crystal; case; functional; remark; result
gaseous SnH3Et; -; PBE0-D3(BJ); -; "central-atom-to-ligand Sn-H distance 1.713 Å; central-atom-to-ligand Sn-C distance 2.151 Å; IAO atomic charge at the Sn center 0.68 e; net atomic charge of the central tin atom by Bader partitioning 1.42 e"
•Ga≡N3 defect near the Al₂O₃/Al₀.₂₅Ga₀.₇₅N(0001) interface; 0.9 Å into the Al0.25Ga0.75N from interface 1, the Ga face, (0001), of Al0.25Ga0.75N against Al2O3, total charge 0, reaction: Ga-H + H′2 → Ga-H′ + HH′; r²SCAN; "one path at one site in one model; not checked against measurements"; "energy of the initial state with respect to a lone neutral passivated site and a free H₂ molecule 0.88 eV; ETS − [E(neutral passivated site) + E(H₂, gas)] 1.99 eV; EFS relative to isolated neutral passivated site + H₂(g) 0.52 eV"
a-HfO₂ with an OH site density of 6.7 sites/nm²; "reaction [C6H6N]* + Hf(MeCp)2Me2 → Me* + [C6H6N]Hf(MeCp)2Me (Hf(MeCp)2Me2 = dimethylbis(methylcyclopentadienyl)hafnium) at a full inhibitor layer of aniline (bound by aniline + OH* → C6H6N* + H2O; 4.2 per nm²), less one molecule per cell,, cell footprint 1.19 nm², gas pressure set to 10 Pa"; transition-state theory on rev-vdW-DF2//r2SCAN+rVV10; "not checked against measurements; one patch of a glass that a learned potential made; with estimated vibrations"; "EA (Arrhenius) for volatile product desorption at 250 °C 0.99 eV; common logarithm of k_des in s⁻¹ for the volatile product at 250 °C 10.3"
gas-phase dissociative ionization e⁻ + ZnMe(NEtMe) → Zn(NEtMe) + CH3⁺ + 2 e⁻; -; r2SCAN-D4//ωB97X-D3(BJ); not checked against measurements; thermochemical threshold at 0 K 13.20 eV
MoF6 adsorbed on Mo(110) precovered with 5.3 CH3 per nm²; 1.12 nm² cell; optB88-vdW//rev-vdW-DF2; "the same calculation in rev-vdW-DF2 missed its lab check on clean surfaces; it binds differently on the clean surface"; ΔE_ads relative to the clean surface (positive = weaker adsorption) -0.14 eV
bare W(110) against amorphous Si₃N₄ having 4.3 NH₂ and 4.3 NH sites per nm²; "initial uptake of MoCl5 after the inhibitor p-toluidine (100 Pa; a layer with a one-molecule gap in each cell wherever it stays), at 10 Pa precursor"; transition-state theory on rev-vdW-DF2//r2SCAN+rVV10 (no better than guessing on published processes); "this method missed its lab check on sticking probabilities; first steps on ideal surfaces, not a film's selectivity; one patch of a glass that a learned potential made; the slab has a lower form; this approach missed its lab check on selectivity; uptake on Si3N4 may be too high; uptake on W(110) may be too high"; "log10 of the uptake rate ratio of W(110) to Si₃N₄ at 250 °C 0.0; log10 of the uptake rate ratio of W(110) to Si₃N₄ at 400 °C 0.5"
Ga-Zn-O in the amorphous phase (Ga:Zn at. ratio 5:1); "Zn atom (neighbours O at 1.89, 1.91 and 1.93 Å; nearest metal Ga at 2.97 Å; 2.3 Å from the defect) at an O vacancy (charge +1; the missing O was bonded to 1 Ga and 2 Zn; nearest metals Ga at 1.9 Å, Zn at 2.3 Å, Zn at 2.5 Å, Ga at 3.3 Å and Ga at 3.5 Å)"; r²SCAN; "not checked against measurements; a learned potential made the glass; the isotropic part lacks core polarization; this form is never the stable one in HSE06"; "isotropic value of the ⁶⁷Zn hyperfine A tensor 29.5 MHz; smallest-magnitude principal component of the zinc-67 hyperfine interaction 26.6 MHz; zinc-67 principal hyperfine parameter A of intermediate magnitude 26.9 MHz; largest-magnitude ⁶⁷Zn A-tensor principal component 35.1 MHz"
Cu in place of one Al atom 4.2 Å below the Al/Ni-terminated NiAl(110) surface; -; RPBE on rescaled rev-vdW-DF2 geometries; the same calculation in rev-vdW-DF2 missed its lab check on pure metals; formation energy of substitutional Cu on the Al site (referenced to the elemental solids) 1.05 eV
transformation of S(O)₂(OH)(OOH) plus Si₂H₆ into H₂SO₄ plus SiH₃(OSiH₃) under aqueous conditions; pure water as a continuum only, non-dissociated solutes at 1 mol/L; DLPNO-CCSD(T)/CBS//B3LYP-D4 plus ωB97M-V/SMD solvation; checked against only a few measurements; reaction free energy at 25 °C -531.9 kJ/mol
adsorbate-free monoclinic WO₃(001) surface; ordered monolayer of the carboxylic acid C13H26O2 (R-COOH → RCOO* + H*, R = dodecyl, H* on a surface anion), coverage 1.84 molecules nm⁻², 1 per surface cell; optB88-vdW on rev-vdW-DF2 geometries; "this kind of calculation missed its lab check; such changes were mostly too negative; protons moved, so the layer isn't quite the equation's product"; change in work function after coating, taken as the vacuum-level step with band bending neglected -1.28 eV
CH₃ on CO-precovered Rh(111) (6.0 CO/nm²); periodic surface cell of 1.01 square nanometres; optB88-vdW//rev-vdW-DF2; the same calculation in rev-vdW-DF2 missed its lab check on clean surfaces; "adsorption energy E_ads (negative = bound) -2.09 eV; ΔE_ads relative to the clean surface (positive = weaker adsorption) -0.10 eV"
hydroxylated α-Al2O3(0001), with 5.1 terminal OH and 5.1 bridging OH per nm²; "surface Al atom (bonded to 6 O; 3.3 Å below the surface's top heavy atom; one of 14 alike)"; HSE06 ΔSCF on r2SCAN+rVV10 geometries; its calibration, in a metal, may not carry over; Al 2p3/2 core ionization energy (vacuum-level reference, calibrated using one measured peak) 79.50 eV
clean NiSi(010) (Pnma setting, b the shortest axis); "Cl atom (in BCl2; bonded to B) of reacted BCl3 (split into BCl2 (on Ni and Si) and Cl (on Si)), at a coverage of 0.89/nm²"; RPBE ΔSCF on r2SCAN+rVV10 geometries; "its lab check passed, but had no case like this; the thin slab distorts; the surface is metastable, as it has a lower form; other products may be lower"; Cl 2p3/2 binding energy (referenced to the Fermi level, calibrated to one measured line) 198.54 eV
an isolated pair of neutral Ne and Sn atoms; lowest electronic state found, spin-unrestricted; scalar-relativistic Hartree-Fock; unlike r2SCAN's; "net number of unpaired spins at a separation of 0.4 Å 2; net number of unpaired spins at a separation of 0.45 Å 2"
AsH₂(NH₂) → AsH(NH₂) + H (gas phase); -; PBE0-D3(BJ)//ωB97X-D3(BJ); not checked against measurements; BDE(0 K) 2.78 eV
sublimation Ga2(C4H7O2)2(Et)4(s) → Ga2(C4H7O2)2(Et)4(g) (C4H7O2 has SMILES CC(=O)C(C)[O-]); molecular lattice, sp. gr. P1̄, primitive-cell Z = 2, hypothetical packing borrowed from the Al congener, ordered version of a disordered structure; r2SCAN+rVV10//rev-vdW-DF2; the same calculation in rev-vdW-DF2 missed its lab check on differences between like compounds; "static-lattice sublimation energy 138.1 kJ/mol; sublimation enthalpy at 298 K from the static energy with a −2RT correction 133.2 kJ/mol"